Simulation summary

Within PW91, Ag4AsF (space group R-3m) (at 5 GPa) is found to have a density of states within about 0.2 eV of the Fermi level of 0.172 states/eV per atom.
InBNP (space group P3m1, trigonal) was studied in PBEsol (remark: without LO-TO splitting), where its top optical phonon equals 928 cm-1.
Within PBE0, Sn₃PtSe₈ (space group P-3m1, trigonal) ((0001)-plane biaxial strain: +1.6%) is found to have a calculated band gap of 1.12 eV.
cubic SrF2 (space group Fm-3m) was studied in r2SCAN, where its static permittivity equals 6.6. Experiment gives it a static permittivity of 6.5 (fluorite, 298 K).
Within PBEsol, magnesite (MgCO₃) (space group R-3c, rhombohedral) is found to have a lattice constant a of 4.650 Å, a lattice constant c of 14.93 Å, a density of 3.004 g/cm³ and a mean distance to the nearest neighbour of 1.453 Å. Experimentally, it has a = 4.633, c = 15.016 Å (magnesite) and a density of 3.01 g/cm³ (magnesite, at STP).
Within WC, Na₂PO₈Cl (space group P3, trigonal) (remark: doubtful: it relaxed to a cell whose proportions differ from the given one's by over 8%) is found to have a volume of 24.1 Å³/atom.
Within HSE06, a sheet of ZnCl2 is found to have an electron affinity of 2.46 eV.
ordered TaGa₀.₅Al₀.₅ (space group Pmmm, orthorhombic) was studied in PBEsol, where its lattice constant a equals 2.809 Å, its lattice constant b equals 4.133 Å, its lattice constant c equals 5.613 Å, its density equals 11.69 g/cm³, its mean distance to the nearest neighbour equals 2.799 Å and its shortest distance from Al to its first shell of neighbours equals 2.806 Å.
Within PET-MAD-S 1.6 (machine-learned potential), Hf₂Ta₃C₅ (space group C2/m, monoclinic) is found to have a volume of 11.6 Å³/atom.
Within WC, Li₃Ag₅ (space group P3m1, trigonal) is found to have a density of states within about 0.2 eV of the Fermi level of 0.330 states/eV per atom.
ordered Cd₀.₅Zn₀.₅ClBr (space group Cm, monoclinic) ((100)-plane biaxial strain: +1%) was studied in r²SCAN+D3(BJ), where its longest distance from Zn to its first shell of neighbours equals 2.642 Å and its strain normal to the (100) plane equals -0.753 %.
Within PBE, TiSi₂O₆ (space group C2, monoclinic) is found to have a lowest optical phonon at the zone centre (negative if imaginary) of 71.94 cm⁻¹ and a mean electronic relative permittivity of 2.829.
Within PET-MAD-S 1.6+D3(BJ) (machine-learned potential), ordered Sn₀.₅Ge₀.₅S₀.₅Se₁.₅ (space group Pm, monoclinic) is found to have a volume of 23.6 Å³/atom.
Within optB88-vdW, YLuAl₂O₆ (space group P-3m1, trigonal) ((0001)-plane biaxial strain: -1.2%) is found to have a calculated band gap of 3.82 eV.
Within PBE, WIrO₄ (space group Pmmm, orthorhombic) (uniaxial strain ε = -1% along [100]) is found to have a volume of 11.3 Å³/atom.
RhCo (space group Fd-3m) was studied in MACE-MPA-0 (machine-learned potential), where its volume equals 13.0 Å³/atom.
ordered SnS₀.₅Se₁.₅ (space group P3m1, trigonal) (-2.25% biaxial (0001) strain at constant perpendicular cell length) was studied in mBJ (remark: doubtful), where its hole mass (harmonic mean over directions) equals 0.587 m_e.
A freestanding sheet of MoSeTe was studied in optB88-vdW (remark: doubtful), where its electron affinity equals 4.44 eV.
Within rev-vdW-DF2, Ge2Si3C3Sn2 (space group P3m1) (+0.5% biaxial strain in the (0001) plane) is found to have a volume of 16.8 Å³/atom.
Within PBE+D3(BJ), AlB₃N₂P₂ (space group Pmm2, orthorhombic) is found to have a volume of 12.6 Å³/atom.
Within r2SCAN, CoRhAs (space group P-62m, hexagonal) (4 GPa) is found to have a net moment of 0.44 μB/atom.
ordered TiSi₀.₅Ge₀.₅ (space group C2/m, monoclinic) was studied in r2SCAN, where its volume equals 15.2 Å³/atom.
Within PET-OMAD-S (machine-learned potential), tetragonal InTe (space group I4/mcm) (-0.75% uniaxial strain along [110]) is found to have an energy relative to the unstrained cell of 0.197 meV/atom and a uniaxial stress, positive in tension of -0.271 GPa.
Ta₂WTiSi₄ (space group Pmm2, orthorhombic) was studied in optB88-vdW (remark: doubtful: it includes the strain energy of another functional's geometry), where its energy of formation equals -0.17 eV/atom.
Within PBE, NbPtSi2 (space group P4/mmm) is found to have a calculated band gap of 0.00 eV.
InAg3O2 (space group Cmme) was studied in r²SCAN+D4, where its density of states within about 0.4 eV of the Fermi level equals 0.111 states/eV per atom.
TiSiC₂ (space group P6₃mc, hexagonal) was studied in PBE, where its volume equals 11.8 Å³/atom.
Within PBE+D3(BJ), CuZnCl4 (space group P-4m2) is found to have a lattice constant a of 3.640 Å, a lattice constant c of 10.58 Å, a density of 3.208 g/cm³, a mean distance to the nearest neighbour of 2.265 Å, a shortest distance from Cu to its first shell of neighbours of 2.244 Å and a longest distance from Cu to its first shell of neighbours of 2.244 Å.
Within rev-vdW-DF2, CoBN₂ (space group P-3m1, trigonal) (8 GPa) is found to have a volume of 8.6 Å³/atom.
Within PBEsol, wurtzite MgS (space group P6₃mc, hexagonal) is found to have a hole mass (harmonic mean over directions) of 0.641 m_e.
ordered Ge₀.₅Si₀.₅O₂ (space group P2₁, monoclinic) (ε = +3% along [100], all other strain components zero) was studied in PBE, where its mean electron mass equals 0.59 m_e.
Within revPBE, ordered KTa₀.₅Nb₀.₅O₃ (space group P4mm, tetragonal) ((001)-plane biaxial strain: +2%) (remark: doubtful) is found to have a mean electron mass of 0.43 m_e.